{"compound": "tetragonal NiIn₃ (100) surface", "space_group": "P4₂/mnm", "system": "13.5 Å film", "method": "GAM", "remark": "doubtful: it includes the strain energy of another functional's geometry", "surface energy per unit area [J/m²]": 0.56}
{"compound": "Ba2NiZn", "space_group": "R3m", "system": "(11-20) surface, 4.3 Å film", "method": "HSE06 hybrid DFT", "remark": "doubtful: it includes the strain energy of another functional's geometry", "surface energy per unit area [J/m²]": 0.37}